Calculated properties

crystal	system	theory	remark	domain wall energy per unit area [mJ/m²]	barrier for the whole wall to move one step, with oxygen staying in its cation tetrahedron [mJ/m²]	0 K critical field E_c for uniform domain wall translation without oxygen leaving its cation tetrahedron [MV/cm]	ΔP across the wall (O staying in its cation tetrahedron) [μC/cm²]	domain-wall expansion (wall-normal) [pm]
90° head-to-tail DW on (011) in o-Hf0.5Zr0.5O2 (Pca2_1)	a twin that exchanges b and c, by the operation (a,c,b), cations ordered in planes that alternate along a	r2SCAN+rVV10	not checked against measurements	291	14.4	1.2	76.5	10